Computed values

Within RPBE//rev-vdW-DF2, the reaction Ru(cymene)(tmm)* → Ru(CH2C(CH)CH2)(cymene)* + H* on Ru(0001) precovered with 5.0 H per nm² (1.59 nm² cell, cymene: p-cymene, tmm: trimethylenemethane) (remark: the search may have missed a lower arrangement of the layer; the clean surface's value is doubtful) is found to have a transition-state destabilization relative to the clean surface, both energies referenced to the gas (positive = less stable) of 0.31 eV.